First-principles data

orthorhombic Ni2W in Immm, no. 71 by r2SCAN meta-GGA -> εd of occupied W states -3.43 eV
tetragonal SiW in P4/nmm, no. 129 by r2SCAN meta-GGA -> εd of occupied W states -3.06 eV